orthorhombic Y$_{4}$PtS$_{2}$ [No. 63] by DFT-r2SCAN => enthalpy of formation -1.7 eV/atom
LiBaN [P42/mmc] by DFT-r2SCAN => density 4.25 g cm⁻³, energy above the convex hull of competing phases 55 meV per atom, cohesive energy E$_{c}$ 3.29 eV/atom
orthorhombic ZrReP [No. 62] by DFT-r2SCAN => enthalpy of formation -0.9 eV/atom
alpha-hexacelsian (barium aluminosilicate) by an estimate of Ce³⁺'s light (r2SCAN+U ΔSCF and a learned potential's force constants, scaled to measurement) => estimated E$_{em}$ (Ce³⁺, 5d→4f) 4.20 eV
triclinic IrP$_{3}$O$_{9}$ [No. 2] by DFT-r2SCAN => enthalpy of formation -1.9 eV/atom
(221)-oriented cubic titanium surface [No. 213] by DFT-r2SCAN => γ$_{surf}$ 1.9 J m⁻²; vs expt.: Ti (P63/mmc): mean surface energy 1.7 J/m²
monoclinic Ti$_{4}$N$_{3}$ [No. 12] by DFT-r2SCAN => enthalpy of formation -1.8 eV/atom
triclinic Y$_{16}$Mo$_{15}$O$_{48}$Te [No. 2] by r2SCAN+U => net magnetic moment μ 0.0 Bohr magnetons per atom
(310)-oriented cubic ScHf$_{3}$N$_{4}$ surface [No. 221] by r2SCAN+rVV10 => γ$_{surf}$ 2.5 J m⁻²
Pb2HgO2I2 [C2/m] by optB86b-vdW => density 8.28 g cm⁻³, energy above the convex hull of competing phases -42 meV per atom
monoclinic Cu$_{8}$NiV$_{7}$O$_{32}$ [No. 8] by r2SCAN+U+rVV10 => shear elastic modulus 45 GPa, modulus of elasticity in tension 111 GPa
Ni5GaAl2 [I4/mmm], (116) surface, no spin by DFT-r2SCAN => γ$_{surf}$ 2.1 J m⁻²
orthorhombic Ti$_{2}$S [No. 58], interstitial Ag atom by DFT-r2SCAN (remark: with one S atom pushed out of its site) => partial atomic volume of a single added Ag atom 29.0 Å³
orthorhombic Mg$_{3}$MnTe$_{4}$ [No. 31] by r2SCAN+rVV10 => bulk modulus 40 GPa
(001)-oriented tetragonal Ag$_{2}$CdSiS$_{4}$ surface [No. 121] by r2SCAN+rVV10 => electron affinity at the semilocal level 3.85 eV, IE (semilocal DFT) 5.25 eV
orthorhombic Y$_{3}$BiTe$_{2}$ [No. 71] by DFT-r2SCAN => cell volume per atom 30 A^3/atom